Calculated properties

formula  space group  system  theory  remark  result
AuRbCsP  #11  neutral H_i, calculated in a cell of 32 atoms  r²SCAN  -  maximum host-atom displacement Δr_max 0.182 angstrom
MoTa6  #166  -  r2SCAN+SOC  -  average DOS within approximately ±0.4 eV of the Fermi level 1.133 states/eV per atom
NiFeSr2O6  #225  neutral V_O, calculated in a cell of 40 atoms  r²SCAN  -  average outward movement of the atoms coordinating the defect site 0.113 angstrom; maximum host-atom displacement Δr_max 0.150 angstrom
Bi2Pd4Hf3Sb2  #42  -  HSE  -  computed largest E_g near the Fermi energy 0.511 eV; computed ε(lowest unoccupied) − ε(highest occupied) 0.511 eV
Rh3Ti5  #193  Zr_Ti (8-fold site), 1 of 20 replaced  GGA-PBEsol  -  average DOS within approximately ±0.4 eV of the Fermi level 1.151 states/eV per atom
Sn2AuCo3  -  (10-10) film, ≈11-Å-thick layer, indices in the ordered crystal's lattice basis  HSE  doubtful  WF 4.3 eV
NaTaOCl4  -  sheet  GGA-PBEsol  -  ionization potential (IP) 7.8 eV
BaCaTe4  P4/nbm  (100) surface, 6.9 Å film  GW (G0W0@PBEsol)  -  computed minimum direct band gap 2.891 eV
Mo2ZrB4  #12  -  r²SCAN  -  cell length a 4.542 angstrom; lattice constant b 13.93 angstrom; unit-cell parameter c 3.132 angstrom
PtRb3H5  #127  Ga_Pt, 1 of 4 replaced  GGA-PBEsol  doubtful: the moment doesn't fit the electron count, so bands are partly filled on this k-mesh  total spin magnetic moment of the cell 0.852 Bohr magnetons; largest local spin magnetic moment μ_spin 0.017 Bohr magnetons
CaRuCuSi2  I-4m2  (100) surface, 6.0 Å film  HSE  -  WF 3.9 eV
ZnAg2Sr  #160  (11-20) face, film thickness 9.1 Å  MS-B86bl  -  WF 3.3 eV
WRuO5  #38  P_O (next to 2 Ru and 1 W), 1 of 20 replaced  r²SCAN  -  average DOS within approximately ±0.4 eV of the Fermi level 0.229 states/eV per atom
GaMnB  #65  (1 1 0) face, film thickness 5.5 Å  PBEsol+DMFT  -  maximum dynamically screened moment of a d shell in the paramagnetic state 2.557 Bohr magnetons; max. instantaneous d moment 2.969 Bohr magnetons
Mg4NiCu2  R-3m  Fe substituting for Ni, 1 in 4  GGA-PBEsol  -  average DOS within approximately ±0.4 eV of the Fermi level 0.505 states/eV per atom; spin polarization near the Fermi level -23.14 %; total spin magnetic moment of the cell 1.927 Bohr magnetons; largest local spin magnetic moment μ_spin 2.299 Bohr magnetons
CoRuZrSc  #99  (1 1 0) face, film thickness 6.7 Å  HSE  doubtful: it includes the strain energy of another functional's geometry  surface formation energy 2.2 J/m2